Computed values

PBE run on monoclinic CdMn5Se6 (cadmium manganese selenide) (C2/m, monoclinic), constrained to the CdMn5Te6 lattice finished: electronic DOS in a window of about ±0.4 eV centered on the Fermi energy = 0.546 states/eV per atom, spin polarization near the Fermi level = 24.14 %, largest on-site spin moment = 4.056 μB
LDA run on monoclinic GaTaTe4 (gallium tantalum telluride) (P2/m, monoclinic) finished: electronic DOS in a window of about ±0.4 eV centered on the Fermi energy = 0.529 states/eV per atom
LDA run on trigonal Al3N2P (P3m1, trigonal) finished: electronic DOS in a window of about ±0.4 eV centered on the Fermi energy = 0.108 states/eV per atom
PBE run on trigonal Ag6TeSe5 (P3m1, trigonal), -4.5% biaxial (0001) strain at constant perpendicular cell length finished: electronic DOS in a window of about ±0.4 eV centered on the Fermi energy = 0.338 states/eV per atom, elastic strain energy = 33.16 meV per atom, avg. in-plane stress (+ = tension) = -4.864 GPa
rev-vdW-DF2 run on hexagonal InB2N3 (P63/mmc, hexagonal) finished: electronic DOS in a window of about ±0.4 eV centered on the Fermi energy = 0.403 states/eV per atom
LDA run on W4SeTe7 (Pm), -3% biaxial strain in the (001) plane (remark: doubtful: the average over energy may be far from the value at the Fermi level itself, and can even change the other way) finished: electronic DOS in a window of about ±0.4 eV centered on the Fermi energy = 0.270 states/eV per atom
r2SCAN run on orthorhombic NbV3O8 (niobium vanadium oxide) (Cmmm, orthorhombic), [001]–[010] shear strain: +3.38% finished: electronic DOS in a window of about ±0.4 eV centered on the Fermi energy = 0.377 states/eV per atom, spin polarization near the Fermi level = 99.67 %, largest on-site spin moment = 1.386 μB
PBE run on trigonal RuCoPtSi6 (ruthenium cobalt platinum silicide) (P3m1, trigonal) finished: electronic DOS in a window of about ±0.4 eV centered on the Fermi energy = 0.349 states/eV per atom
LDA run on monoclinic Pt3TiSSe7 (Pm, monoclinic), uniaxial strain ε = +0.8% along [010] finished: electronic DOS in a window of about ±0.4 eV centered on the Fermi energy = 0.236 states/eV per atom
PBE run on trigonal MoSi2C3 (P3m1, trigonal) finished: electronic DOS in a window of about ±0.4 eV centered on the Fermi energy = 0.277 states/eV per atom
LDA run on NbSi7C8 (P3m1) finished: electronic DOS in a window of about ±0.4 eV centered on the Fermi energy = 0.129 states/eV per atom
PBEsol run on Ta4NbVN6 (P-6), at 5 GPa finished: electronic DOS in a window of about ±0.4 eV centered on the Fermi energy = 0.187 states/eV per atom
PBE run on zeta-Fe2N-type W2C, +2.4% [001] uniaxial strain, lateral dimensions fixed finished: electronic DOS in a window of about ±0.4 eV centered on the Fermi energy = 0.486 states/eV per atom
PBE run on tetragonal ordered K0.75Na0.25CuMoN2 (I-4m2, tetragonal) finished: electronic DOS in a window of about ±0.4 eV centered on the Fermi energy = 0.565 states/eV per atom
PBE+D3(BJ) run on trigonal WVSe2Te2 (P3m1, trigonal), constrained to the NbWSe2Te2 lattice finished: electronic DOS in a window of about ±0.4 eV centered on the Fermi energy = 0.334 states/eV per atom, spin polarization near the Fermi level = -23.27 %, largest on-site spin moment = 0.823 μB
PBE run on Sn8C7Ge (P3m1), +1.6% biaxial strain in the (0001) plane finished: electronic DOS in a window of about ±0.4 eV centered on the Fermi energy = 0.113 states/eV per atom
LDA run on trigonal Ge2As2Te5 (P-3m1, trigonal), P-3m1 chemical order, 0% hetero-pairs finished: electronic DOS in a window of about ±0.4 eV centered on the Fermi energy = 0.394 states/eV per atom
PBEsol run on orthorhombic CrTa5C3N3 (Imm2, orthorhombic) finished: electronic DOS in a window of about ±0.4 eV centered on the Fermi energy = 0.287 states/eV per atom
PBEsol run on spinel Cr3O4 (Fd-3m, cubic), at 8 gigapascals finished: electronic DOS in a window of about ±0.4 eV centered on the Fermi energy = 0.371 states/eV per atom, spin polarization near the Fermi level = -82.60 %, largest on-site spin moment = 2.561 μB
optB88-vdW run on HfTaNbC3 (P3m1) finished: electronic DOS in a window of about ±0.4 eV centered on the Fermi energy = 0.290 states/eV per atom
LAK run on trigonal Al2GaB3N6 (P3m1, trigonal) finished: electronic DOS in a window of about ±0.4 eV centered on the Fermi energy = 0.036 states/eV per atom
LAK run on trigonal HfZrNbN3 (hafnium zirconium niobium nitride) (P-3m1, trigonal), +3% (0001) biaxial strain finished: electronic DOS in a window of about ±0.4 eV centered on the Fermi energy = 0.348 states/eV per atom
LDA run on ReNiP (Pnma) finished: electronic DOS in a window of about ±0.4 eV centered on the Fermi energy = 0.543 states/eV per atom
AM05 run on orthorhombic Zr5TiN6 (zirconium titanium nitride) (Pmmm, orthorhombic), -2% (001) biaxial strain finished: electronic DOS in a window of about ±0.4 eV centered on the Fermi energy = 0.337 states/eV per atom